Simulation summary

crystal, space group, system, method, average Cl–Si bond length over 3 bonds to the defect Cl [Å]
4H-SiC, P6_3mc, "Cl-As pair (Cl_C–As_Si), 4H structure, net charge +2, Cs-symmetric geometry", RPBE at r2SCAN's lattice, 2.251